We ran r2SCAN+U on RhVOF4 [P-1] and found that its cell volume per atom is 12 Å^3/atom.
We ran r2SCAN+rVV10 on molybdenum triselenide [P-62m] and found that its cell volume per atom is 25 Å^3/atom.
When GeRh2Sn6 [P-3m1] (nonmagnetic calculation) is calculated with r2SCAN, the cell volume per atom is 24 Å^3/atom.
We ran r2SCAN on Al3CuO6 [R-3] and found that its cell volume per atom is 9 Å^3/atom.